Computed values

crystal  symmetry  case  method  remark  result
gaseous Sn(allyl)2  -  -  PBE0-D3(BJ)  -  magnitude of the dipole moment 0.69 D; ε_HOMO -5.84 eV; calculated energy difference between the LUMO and the HOMO 5.13 eV; zero point energy 366.2 kJ/mol; S°(298 K) 401 J/(mol K); harmonic frequency of the strongest IR band 1689 cm-1
the reaction RhO(hfac)* → RhO* + hfac* on Rh(211)  -  hfac: hexafluoroacetylacetonate  harmonic transition-state theory on rev-vdW-DF2  this method missed its lab check on barriers; the barrier may be too low, as DFT didn't follow the whole path; the saddle is mainly another motion than the bond's breaking  log10 of the rate constant of the forward reaction in s⁻¹ at 200 °C 6.3; log10 of the rate constant of the forward reaction in s⁻¹ at 300 °C 7.6; log10 of the rate constant of the forward reaction in s⁻¹ at 400 °C 8.5; log10(k_rev/s⁻¹) at 300 °C, per site at unit coverages 6.6
non-crystalline In–Ga–Zn oxide with [In]:[Ga]:[Zn] = 5:1:6  -  O atom (bonded to 1 In and 2 Zn; 3.16 Å from the defect) at an O vacancy holding one H (charge -1; as H on metal; the missing O was bonded to 1 In, 1 Ga and 1 Zn; nearest metals Ga at 1.6 Å, In at 2.2 Å, Zn at 2.9 Å, In at 3.3 Å and In at 3.5 Å)  HSE06 on r²SCAN geometries  such values missed their lab check; a learned potential made the glass; it may ionize in a larger cell; metals trap two of the electrons, and in HSE06 such forms are almost never as stable as charge +1  ¹⁷O C_Q 4.94 MHz
Al3Nb  No. 139  Co replacing Al (Co_Al), Al(4d) site in the D0_22 phase  r2SCAN meta-GGA  not checked against measurements  defect formation energy relative to the lowest-energy Co site at the Al-rich limit where a native defect becomes spontaneous 2.10 eV; defect formation energy relative to the lowest-energy Co site at the Nb-rich limit where a native defect becomes spontaneous 0.00 eV; formation energy relative to the most stable Co site, at the midpoint of the chemical potential range 0.00 eV
gaseous MoOI4  -  10 Pa in 100 Pa of N2  unimolecular rate theory on ωB97M(2)//PBE0-D3(BJ)  the same calculation in ωB97M-V missed its lab check on main-group rates  log10 of the upper limit to the total single-step unimolecular decomposition rate in s⁻¹ at 100 °C 4.2; log10 of the upper limit to the total single-step unimolecular decomposition rate in s⁻¹ at 200 °C 5.3; log10 of the upper limit to the total single-step unimolecular decomposition rate in s⁻¹ at 300 °C 5.9; log10 of the upper limit to the total single-step unimolecular decomposition rate in s⁻¹ at 400 °C 6.2
clean W(110) surface  -  bis(ethylcyclopentadienyl)ruthenium adsorbed, 1.13 nm² periodic slab model  transition-state theory on rev-vdW-DF2//r²SCAN+rVV10  this method missed its lab check on desorption; crowded by its periodic images; the adsorbed molecule has a nearly broken bond  Arrhenius activation energy of molecular desorption at 250 °C 3.99 eV; lg(k_des/s⁻¹), molecular desorption, T = 150 °C -28.6; lg(k_des/s⁻¹), molecular desorption, T = 250 °C -19.5; lg(k_des/s⁻¹), molecular desorption, T = 350 °C -13.4; lg(k_des/s⁻¹), molecular desorption, T = 450 °C -9.0
bare Pt(111)  -  one impact of a neutral 6.8 eV Xe atom, incident at 30° from the normal, on a line that passes 1.38 Å from Pt at the top and 1.12 Å from Pt at the top, slab at 0 K, depths below the host's highest atom, negative above it  r²SCAN molecular dynamics  one trajectory, not a mean  rise in potential energy 370.7 fs into the simulation 1.16 eV
ordered PtCd0.5Zn0.5  No. 123  after r2SCAN structural relaxation  r²SCAN + Boltzmann transport with a constant mean free path  this method missed its lab check  ordinary low-field Hall coefficient RH for B ∥ a at 295 K (negative for electrons) 0.243 ×10⁻¹⁰ m³/C; ordinary weak-field Hall coefficient at 295 K with the field along the c axis (negative for electron-like carriers) 3.90 ×10⁻¹⁰ m³/C; directional mean of the ordinary Hall coefficient for ωcτ ≪ 1 at 295 K (RH < 0 for electrons) 1.46 ×10⁻¹⁰ m³/C
a-Si3N4 with 4.3 NH2/nm² and 4.3 NH/nm²  -  reaction N-H* + SiMe3(OMe) → N-SiMe3* + MeOH (SiMe3(OMe) = methoxytrimethylsilane), 1.16 nm² periodic slab model  r²SCAN+rVV10  one patch of a glass that a learned potential made; the slab has a lower form  net Bader charge of the reacting N atom at the TS -1.75 e; net Bader charge of the reacting H atom at the TS 0.50 e; net Bader charge of the reacting Si atom at the TS 2.98 e; net Bader charge of the reacting O atom at the TS -1.26 e
non-crystalline In–Ga–Zn oxide with [In]:[Ga]:[Zn] = 1:3:6  -  O atom (neighbours Ga at 1.83 Å (which has 4 O), Zn at 1.85 Å (3 O), Zn at 1.94 Å (3 O); 2.5 Å from the defect) at an O vacancy holding one H (charge +1; as H on metal; the missing O was bonded to 2 Ga and 1 Zn; nearest metals Ga at 1.8 Å, Zn at 2.3 Å, Ga at 2.3 Å, Zn at 3.1 Å and Ga at 3.1 Å)  r2SCAN meta-GGA  such values missed their lab check; a learned potential made the glass  ¹⁷O C_Q 5.30 MHz; η (EFG) 0.26
gas-phase reaction SiH3(CF3) → SiH2 + CHF3  -  -  transition-state theory on PBE0-D3(BJ)  not checked against measurements  lg(k∞/s⁻¹) at T = 200 °C -18.4; lg(k∞/s⁻¹) at T = 300 °C -12.8; lg(k∞/s⁻¹) at T = 400 °C -8.9
NbNiP  No. 62  r²SCAN meta-GGA geometry, axes labelled c, a, b from longest to shortest  DFT (PBEsol)  -  areal ballistic conductance for transport normal to the (111) plane 0.193 ×10¹⁵ S/m²